Simulation summary

1. LaCu₃O₄ [Pm3̄n, no. 223], Zn substitutional on Cu, 1 in every 12 substituted: r2SCAN substitutional energy -1.0 eV
2. CoPd₂Ni [Cmmm, no. 65], Mn substitutional on Ni, 1 in every 8 substituted: PET-OMat-S (machine-learned potential) substitutional energy -0.6 eV